| Crystal | Space group | System | Functional | Remark | Energy of substitution [eV] |
|---|---|---|---|---|---|
| SiGe11 | P3m1 | Ga substituting for Si, 1 in 4 | PBE | doubtful | 0.0 |
| Zn7S4Se2Te | R3m | In substituting for Zn (site 5 of 7), 1 in 21 | PET-OMat-S (machine-learned potential) | - | 1.1 |
| In2AlP2As | P3m1 | Si substituting for As, 1 in 4 | SevenNet-0+D3(BJ) (machine-learned potential) | - | 1.1 |
| HfZrTi2O8 | Imm2 | Ta dopant on a Ti site (Ta_Ti) (site 1 of 2), substitution level 1/6 | PBE | - | 0.8 |
| Co9S8 | I4/mmm | Fe substituting for Co (7-fold site), 1 in 18 | PBE | doubtful | 0.1 |
| hexagonal WC | P-6m2 | B dopant on a C site (B_C), biaxial ε_∥ = -3% on (0001), doping level 1/18 | PBE | - | 0.9 |
| H4MgZnO4 | C2/m | Ga dopant on a Mg site (Ga_Mg), substitution level 1/4 | PET-OMat-S+D3(BJ) (machine-learned potential) | - | 3.4 |
| stannite Cu2MnSnS4 | I-42m | Ni substituting for Cu, 1 in 8 | SevenNet-l3i5 (machine-learned potential) | - | 0.2 |
| Cd3GeS4 | R3m | Ga dopant on a Ge site (Ga_Ge), substitution level 1/4 | PBE | doubtful: it includes the strain energy of another functional's geometry | -0.2 |
| shandite-type Co3Sn2S2 | - | Al dopant on a Sn site (Al_Sn) (6-fold site), substitution level 1/8 | MACE-MPA-0 (machine-learned potential) | - | -0.1 |
| ordered W0.5Mo0.5Te2 | P-6m2 | As dopant on a Te site (As_Te) (next to 3 W), substitution level 1/16 | LDA | doubtful: it includes the strain energy of another functional's geometry | 0.6 |
| ordered MnS0.5Se0.5 | R-3m | Cl dopant on a Se site (Cl_Se), substitution level 1/7 | PBEsol | - | -0.1 |
| Mg2ZnO3 | P-3m1 | Cd substituting for Zn, 1 in 6 | PBEsol | - | 1.1 |
| NbW3S8 | Pmm2 | Br dopant on a S site (Br_S) (site 3 of 4), substitution level 1/16 | MACE-MPA-0 (machine-learned potential) | doubtful: it includes the strain energy of another functional's geometry | 0.5 |
| GaAlP2 | R3m | As substituting for P (next to 3 Al and 1 P), 1 in 14 | PBEsol | doubtful: it includes the strain energy of another functional's geometry | 0.4 |
| ordered Sc0.6Al0.4N | C2/m | Sr dopant on a Sc site (Sr_Sc) (site 2 of 2), substitution level 1/9 | MACE-MPA-0 (machine-learned potential) | - | 4.6 |